At the DFT (r2SCAN) level, Li3Ti5Co3Ni2Ge5 [I-4m2] shows a mass density of 6.50 g/cm^3, a decomposition energy (negative if stable) of 10 meV per atom and a cohesive energy per atom of 4.52 eV atom⁻¹.
At the DFT (r2SCAN) level, Ba3CaMg5Bi6 [Cm] shows a mass density of 5.71 g/cm^3, a decomposition energy (negative if stable) of 21 meV per atom and a cohesive energy per atom of 2.88 eV atom⁻¹.
At the DFT (r2SCAN) level, K₂Pd [I4/mmm, tetragonal] shows a mass density of 3.14 g/cm^3, a decomposition energy (negative if stable) of 200 meV per atom, a cohesive energy per atom of 1.76 eV atom⁻¹ and a density of states at the Fermi level of 0.18 per eV per atom.
According to DFT (r2SCAN), La₃AgIn₂Te₈ [I-42d, tetragonal] has a mass density of 6.07 g/cm^3, a decomposition energy (negative if stable) of 65 meV per atom and a cohesive energy per atom of 3.82 eV atom⁻¹.
At the DFT (r2SCAN) level, V₄SiC₂ [Cmcm, orthorhombic] shows a mass density of 5.59 g/cm^3, a decomposition energy (negative if stable) of 54 meV per atom, a cohesive energy per atom of 6.12 eV atom⁻¹ and a density of states at the Fermi level of 0.53 per eV per atom.
According to DFT (r2SCAN), Co₁₃Ga₃ [Amm2, orthorhombic] has a mass density of 8.92 g/cm^3, a cohesive energy per atom of 4.37 eV atom⁻¹ and a density of states at the Fermi level of 0.46 per eV per atom.
According to DFT (r2SCAN), LaNbO₄ (lanthanum niobate) [C2/c, monoclinic] has a mass density of 5.90 g/cm^3, a decomposition energy (negative if stable) of 17 meV per atom and a cohesive energy per atom of 7.03 eV atom⁻¹. In experiments on LaNbO4 (monoclinic, C2/c), the density is 5.906 g/cm³ (powder, X-ray density, XRD unit cell).
According to DFT (r2SCAN), ordered Cs₁.₅K₀.₅HfO₃ [P2₁/m, monoclinic] has a mass density of 5.95 g/cm^3, a decomposition energy (negative if stable) of 15 meV per atom and a cohesive energy per atom of 5.42 eV atom⁻¹.
At the DFT (r2SCAN) level, Ni₂Ga₃ [P-3m1, trigonal] shows a mass density of 7.98 g/cm^3, a decomposition energy (negative if stable) of -41 meV per atom, a cohesive energy per atom of 3.99 eV atom⁻¹ and a density of states at the Fermi level of 0.26 per eV per atom.
According to DFT (r2SCAN), Ti6Sb2N [P-3m1] has a mass density of 6.28 g/cm^3, a decomposition energy (negative if stable) of 40 meV per atom, a cohesive energy per atom of 5.02 eV atom⁻¹ and a density of states at the Fermi level of 0.94 per eV per atom.
At the r2SCAN+rVV10 level, NOF₃ (trifluoramine oxide) [Pa-3, cubic] shows a mass density of 2.34 g/cm^3, a decomposition energy (negative if stable) of -134 meV per atom and a cohesive energy per atom of 2.63 eV atom⁻¹.
At the r2SCAN+rVV10 level, tetragonal thallium monoselenide shows a mass density of 8.32 g/cm^3, a decomposition energy (negative if stable) of -26 meV per atom and a cohesive energy per atom of 2.90 eV atom⁻¹. As measured, it has a density of 8.15 g/cm³ (tetragonal).
According to r2SCAN+U, K₃CoO₄ [Fmm2, orthorhombic] has a mass density of 2.88 g/cm^3 and a decomposition energy (negative if stable) of 92 meV per atom.
At the DFT (r2SCAN) level, ordered Hf₀.₅Zr₀.₅PtGe [P-4m2, tetragonal] shows a mass density of 11.47 g/cm^3, a decomposition energy (negative if stable) of 0 meV per atom and a cohesive energy per atom of 6.29 eV atom⁻¹.
At the DFT (r2SCAN) level, Ba₂YO₄ [I4/mmm, tetragonal] shows a mass density of 5.51 g/cm^3, a decomposition energy (negative if stable) of 115 meV per atom, a cohesive energy per atom of 5.69 eV atom⁻¹ and a density of states at the Fermi level of 0.55 per eV per atom.
At the DFT (r2SCAN) level, Ba₃SnTe [Pnma, orthorhombic] shows a mass density of 4.37 g/cm^3, a cohesive energy per atom of 3.45 eV atom⁻¹ and a density of states at the Fermi level of 0.016 per eV per atom.
According to r2SCAN+U, WO₂ (tungsten dioxide) [Fm-3m, cubic] has a mass density of 11.78 g/cm^3 and a decomposition energy (negative if stable) of -51 meV per atom. When WO2 (P21/c) is measured, the density is 11 g/cm³.
According to r2SCAN+rVV10, (NH4)2K10LiZn6RhF28 [P1] has a mass density of 3.53 g/cm^3, a decomposition energy (negative if stable) of 42 meV per atom and a cohesive energy per atom of 3.85 eV atom⁻¹.
At the r2SCAN+rVV10 level, CuPtO₂ [Pmna, orthorhombic] shows a mass density of 10.35 g/cm^3, a decomposition energy (negative if stable) of -31 meV per atom and a cohesive energy per atom of 4.65 eV atom⁻¹.
At the DFT (r2SCAN) level, Ca₆ZrO₈ [Fm-3m, cubic] shows a mass density of 3.51 g/cm^3, a decomposition energy (negative if stable) of 16 meV per atom and a cohesive energy per atom of 6.06 eV atom⁻¹.
At the DFT (r2SCAN) level, ScTi2B4C [R-3m] shows a mass density of 4.29 g/cm^3, a decomposition energy (negative if stable) of 2 meV per atom, a cohesive energy per atom of 6.72 eV atom⁻¹ and a density of states at the Fermi level of 0.21 per eV per atom.
According to DFT (r2SCAN), TlSn₄ [P-3m1, trigonal] has a mass density of 6.56 g/cm^3, a cohesive energy per atom of 2.90 eV atom⁻¹ and a density of states at the Fermi level of 0.403 per eV per atom.
According to DFT (r2SCAN), Mg4Ti2O3N3 [P-3m1] has a mass density of 4.13 g/cm^3, a decomposition energy (negative if stable) of 4 meV per atom, a cohesive energy per atom of 5.59 eV atom⁻¹ and a density of states at the Fermi level of 0.12 per eV per atom.
At the r2SCAN+rVV10 level, ZrNbFeCoSnTe [R3m] shows a mass density of 8.46 g/cm^3 and a cohesive energy per atom of 5.18 eV atom⁻¹.